TbIrSi3 (I4mm, No. 107), nickel dopant on an iridium site (NiIr), substitution level 1/5
functional: PBEsol
lattice constant a: 4.132 Å
lattice constant c: 9.670 Å
mean distance from the doped site to its 5 nearest neighbours: 2.248 Å
change in volume per atom: -1.606 %

Na2HgBr4 (Cmmm, No. 65), neutral mercury on the sodium site (HgNa), 28-atom supercell, referenced to the pure elements
functional: HSE06
remark: doubtful: it includes the strain energy of another functional's geometry
formation energy: 3.54 eV

TlInSb4 (P6/mmm, No. 191), neutral indium on the thallium site (InTl), 36-atom supercell, referenced to the pure elements
functional: PET-OMat-S (machine-learned potential)
formation energy: 0.14 eV

Ge2Si3C2 (R3m), As substituting for Ge (site 1 of 4), 1 in 12
functional: LDA
remark: doubtful: it includes the strain energy of another functional's geometry
substitution energy: -0.21 eV

strontium hexafluorogermanate (R-3m, No. 166), (11-20) face, t_film = 3.6 Å
functional: HSEsol
electron affinity: 2.35 eV

ordered Si0.125Ge0.875 (Amm2, No. 38)
functional: PBE0
remark: doubtful: it includes the strain energy of another functional's geometry
energy of mixing from Si and Ge in the I4/mmm structure: 8.230 meV/atom

HfTa7C8 (P2/m, No. 10), neutral hafnium on the tantalum site (HfTa) (site 2 of 5), 32-atom supercell, referenced to the pure elements
functional: r²SCAN+SOC
remark: doubtful: it includes the strain energy of another functional's geometry
formation energy: -0.99 eV

Ni3GeS2Se2 (C2, No. 5), gold dopant on a nickel site (AuNi) (site 2 of 2), substitution level 1/12
functional: r²SCAN
lattice constant a: 11.86 Å
lattice constant b: 5.260 Å
lattice constant c: 5.263 Å
mean distance from the doped site to its 4 nearest neighbours: 2.517 Å
change in volume per atom: 2.068 %

Ni6GaAl5 (Cmmm, No. 65), (010) face, t_film = 18.3 Å
functional: LDA
remark: doubtful: it includes the strain energy of another functional's geometry
surface energy: 1.96 J/m2

TbPo (Fm-3m, No. 225)
functional: LDA+U
density of states within about 0.2 eV of the Fermi level: 3.929 states/eV per atom
mean Fermi velocity: 0.886 10⁵ m/s
spin polarisation near the Fermi level: -86.75 %
largest spin moment on one atom: 5.618 μB

14H-PbI2 (P3m1)
functional: rVV10
theoretical smallest direct gap: 1.964 eV
experiment: PbI2 (P-3m1): band gap 2.6 eV (300 K)

SrBi2O6 (P-31m), Ru substituting for Bi, 1 in 6
functional: PBEsol
theoretical gap between filled and empty levels: 0.332 eV

K8Na3Tl13 (R-3m, No. 166), neutral sodium on the thallium site (NaTl) (next to 4 K, 2 Na and 6 Tl), 24-atom simulation cell
functional: HISS
density of states within about 0.4 eV of the Fermi level: 0.332 states/eV per atom

Zr6Zn5In (Immm, No. 71), (001) face, t_film = 19.6 Å
functional: PBEsol
surface energy: 1.80 J/m2

PdBi2MnO6 (R3, No. 146)
functional: MS-B86bl
remark: not the ground state; doubtful: the moment doesn't fit the electron count, so bands are partly filled on this k-mesh
largest spin moment on one atom: 2.872 μB

HfZrCN (I-4m2, No. 119), neutral hafnium on the zirconium site (HfZr) (next to 4 C and 2 N), 32-atom supercell, referenced to the pure elements
functional: HSE06
remark: doubtful: it includes the strain energy of another functional's geometry
formation energy: -0.03 eV

Ru4FeGa5 (P4/mmm, No. 123), (110) face, t_film = 6.3 Å
functional: r²SCAN
remark: doubtful
surface energy: 1.62 J/m2

KBaSb (F-43m, No. 216), silicon dopant on an antimony site (SiSb), substitution level 1/8
functional: PBEsol+D3(BJ)
theoretical widest gap near the Fermi level: 0.733 eV
theoretical gap between filled and empty levels: 0.000 eV

Zr3Pd2Zn (P4mm, No. 99)
functional: r²SCAN-L
density of states within about 0.4 eV of the Fermi level: 0.808 states/eV per atom

ScHf3Al8 (P3m1), neutral Sc-on-Hf antisite (next to 12 Al, 3 Hf and 1 Sc), 36-atom cell, from the pure elements
functional: PET-MAD-S 1.6 (machine-learned potential)
formation energy: 0.06 eV

ordered ZnSe0.25Te0.75 (Pmm2, No. 25)
functional: DD-RSH-CAM
theoretical widest gap near the Fermi level: 2.217 eV
theoretical gap between filled and empty levels: 2.217 eV

Ru2RhCo2Al5 (Pm, No. 6)
functional: PET-OMat-S (machine-learned potential)
transverse speed of sound in a polycrystal: 3.906 km/s
elastic Debye temperature: 551.8 K

O3-sodium cobalt oxide, (11-20) face, t_film = 8.7 Å
functional: PBEsol
remark: doubtful
electron affinity: 3.53 eV

Nb4GaC2P (P-6m2, No. 187)
functional: PET-OMAD-S (machine-learned potential)
elastic constant C44: 147.8 GPa
Poisson's ratio (Hill average): 0.258
longitudinal speed of sound in a polycrystal: 6.620 km/s
transverse speed of sound in a polycrystal: 3.780 km/s
elastic Debye temperature: 521.0 K